Computed values

LDA run on BaSe3 [Cmcm], (001) surface, 14.6 Å film finished: ionization energy = 4.59 eV
rev-vdW-DF2 run on LuBiO4 (lutetium bismuth oxide) [P2/c, monoclinic], (0 0 1) surface, 10.8 Å film finished: ionization energy = 7.49 eV
rev-vdW-DF2 run on SrIn2I4 (strontium indium iodide) [C2/m, monoclinic], (1 1 0) surface, 13.3 Å film finished: ionization energy = 5.54 eV
r²SCAN+rVV10 run on Ba2PbF6 (barium lead fluoride) [Immm, orthorhombic], (0 0 1) surface, 19.2 Å film finished: ionization energy = 5.31 eV
HSE06 run on FrAgS [Cmcm], (010) surface, 13.7 Å film finished: ionization energy = 4.10 eV
rVV10 run on MgVI4 [P2/m], sheet, 2 layers finished: ionization energy = 4.80 eV
AM05 run on NiO2, S substituting for O in a sheet, 1 in 24 (remark: doubtful) finished: ionization energy = 7.41 eV
HSE06 run on Cs2GeI4 [I4/mmm], (100) surface, 5.8 Å film finished: ionization energy = 5.24 eV
PBEsol+D3(BJ) run on K2LiInAs2 [Cmce], (110) surface, 9.9 Å film finished: ionization energy = 3.22 eV
HISS run on MgCd3STe3(11-20) surface [R3m, rhombohedral], 6.7 Å film finished: ionization energy = 6.27 eV
PBEsol+D3 run on Ga2Te5 (digallium pentatelluride) [Cmc21, orthorhombic], 2D form, 1 layer finished: ionization energy = 4.79 eV
PBEsol+D3(BJ) run on AgPb2ClBr4(1 0 0) surface [C2/m, monoclinic], 11.9 Å film finished: ionization energy = 6.36 eV
MVS run on MoSSe [Pnnm, orthorhombic], 2D form, 1 layer finished: ionization energy = 6.00 eV
r2SCAN run on CuGa2AsTe2, (100) surface slab, about 10 Å thick (on the ordered crystal's own axes), with Sb for the outermost As finished: ionization energy = 4.09 eV
PBEsol run on MnHfF6 (manganese hafnium fluoride) [R-3, rhombohedral], (10-10) surface, 6.7 Å film finished: ionization energy = 6.61 eV
HSE06 run on In5N2AsSb2 [Cm], (010) surface, 8.0 Å film finished: ionization energy = 5.17 eV
HSE12 run on InGa2As2Sb(1 0 0) surface [I-4m2, tetragonal], 4.2 Å film finished: ionization energy = 5.39 eV
HISS+SOC run on PoSbBr [P3m1], sheet, 2 layers (remark: doubtful) finished: ionization energy = 6.64 eV
TASK run on Al2Se3 (aluminium selenide) [Imm2, orthorhombic], (1 1 0) surface, 18.1 Å film finished: ionization energy = 6.66 eV
HSE06+D3 run on CaOCl [C2/m, monoclinic], 2D form, 2 layers finished: ionization energy = 8.43 eV
r2SCAN run on Ga2I3 (gallium iodide) [P21/c, monoclinic], (1 0 0) surface, 12.8 Å film finished: ionization energy = 5.81 eV
PBEsol run on intermetallic RbK2Bi(11-20) surface [P-6m2, hexagonal], 12.4 Å film finished: ionization energy = 2.59 eV
optB88-vdW run on LaHCl2 [R3m], sheet, 3 layers finished: ionization energy = 7.80 eV
r2SCAN run on MgCd2STe2 [Imm2], (010) surface, 13.2 Å film finished: ionization energy = 5.79 eV